DFT results

Q: What does r2SCAN+rVV10 with HSE06 band edges give for the SrZn₂As₂(0001) (P-3m1)/ZrS₂(0001) (P-3m1) interface?
A: The valence offset (film less substrate) is 1.46 eV and the conduction offset (film less substrate) is 0.877 eV.